Computed values

Calculations on In-site Hg (Hg_In) (site 1 of 2) in In2AlP3 (C2221) (site fraction 1/8) with HSE (remark: doubtful: it includes the strain energy of another functional's geometry) yield a substitution energy of 2.00 eV. Calculations on NbVRu2(110) surface (P4/mmm) (4.1 Å thick layer) with r²SCAN+rVV10 yield a calculated band gap of 0.00 eV. With rVV10, we obtain for a 2D form of Hf3Ti2S2Se8 (C2/m) (2-layer) (remark: doubtful: the gap is so narrow that the bands may be crossed or inverted) a calculated band gap of 0.07 eV. With PET-OMat-S (machine-learned potential), we obtain for Ge-site Sb (Sb_Ge) in Mg3CuAl3Ge2 (P31m) (site fraction 1/6) a substitution energy of 0.31 eV. With HSE, we obtain for a neutral F vacancy in Rb2PdF2Cl2 (Pmm2) (28-atom cell) (remark: doubtful) a calculated widest gap near the Fermi level of 2.227 eV. With LDA, we obtain for USiS (P4/nmm) a density of states within about 0.2 eV of the Fermi level of 1.649 states/eV per atom, a spin polarisation near the Fermi level of 56.12 % and a largest spin moment on one atom of 1.296 μB. Calculations on VWSn (I4/mmm) with r²SCAN yield a lattice constant a of 3.182 Å and a lattice constant c of 21.25 Å. Calculations on Se-site Sb (Sb_Se) (site 6 of 8) in a sheet of HfPt4S2Se8 (site fraction 1/16) with r²SCAN (remark: doubtful: the cells may differ in a second way, such as a distortion that only some of them made, so their differences needn't come from the stated change) yield a calculated widest gap near the Fermi level of 1.062 eV. With r²SCAN, we obtain for Rb5AuO2Te (P4/mmm) an electron effective mass of 0.94 electron masses. With HSE, we obtain for Ni substituting for W in W2B (I4/mcm) (1 in 16) a substitution energy of 0.68 eV. Calculations on a sheet of FePb2C6N6 (P-3) (1 layer) with r²SCAN yield an ionization energy of 4.74 eV. Calculations on the (110) surface of RuNbO4 (I41md) (9.6 Å film) with HISS yield a largest spin moment on one atom of 0.726 μB. Calculations on Co2PdNi(11-20) surface (P-6m2) (3.8 Å thick layer) with vdW-DF2 (remark: doubtful: it includes the strain energy of another functional's geometry) yield a surface energy of 1.49 J/m². With r²SCAN, we obtain for Cr substituting for Pd in TaPd2 (Immm) (1 in 18) a spin polarisation near the Fermi level of -1.03 %. Calculations on LaY4Se5(11-20) surface (R-3m) (6.1 Å thick layer) with HSEsol yield a calculated band gap of 0.00 eV. As measured, undoped GeO2 (rutile, P42/mnm) has a band gap of 4.68 eV. Calculations on Ge-site Li (Li_Ge) in tetragonal GeO2 (site fraction 1/8) with HSE yield a calculated widest gap near the Fermi level of 2.370 eV, a calculated gap between filled and empty levels of 0.000 eV, a net spin moment of the cell of 3 μB and a largest spin moment on one atom of 0.466 μB. With BEEF-vdW, we obtain for Nb3W3PtAl (R3) a density of states within about 0.4 eV of the Fermi level of 1.062 states/eV per atom and an energy of mixing from W6PtAl and Nb6PtAl in the Pm-3 structure of 32.00 meV/atom. Calculations on O-site H (H_O) (site 1 of 3) in SiO2 (Ama2) (site fraction 1/32) with optB88-vdW (remark: doubtful: it includes the strain energy of another functional's geometry) yield a substitution energy of 6.49 eV. Calculations on MnWIr6 (P-6m2) with GGA-PBEsol (remark: not the ground state) yield an energy of mixing from WIr3 and MnIr3 in the P63/mmc structure of 4.878 meV/atom, a Poisson's ratio (Hill average) of 0.275, a longitudinal speed of sound in a polycrystal of 5.366 km/s, a transverse speed of sound in a polycrystal of 2.990 km/s and an elastic Debye temperature of 412.1 K. With r²SCAN+SOC, we obtain for PuCoC2(010) surface (Amm2) (4.5 Å thick layer) (remark: doubtful) a calculated band gap of 0.00 eV. With r²SCAN+rVV10, we obtain for CoCuAl(100) surface (P21/m) (15.4 Å thick layer) (remark: doubtful: it includes the strain energy of another functional's geometry) a surface energy of 2.14 J/m². With r²SCAN+rVV10, we obtain for Co3NiSe2S6 (C2/m) a density of 5.128 g/cm³, a mean distance to the nearest neighbour of 2.248 Å, a lattice constant a of 9.731 Å, a lattice constant b of 6.716 Å, a lattice constant c of 7.569 Å and a β of the conventional cell of 129.9 °. With r²SCAN, we obtain for a thin film exposing the (001) face of Cu2Al (~11 Å thick, outermost Al replaced by In) a work function of 4.24 eV. Calculations on a neutral Mg vacancy (V_Mg) in MgHgZn2Te4 (P3m1) (32-site supercell, all Δμ = 0 relative to the elemental phases) with r²SCAN yield a formation energy of 3.66 eV.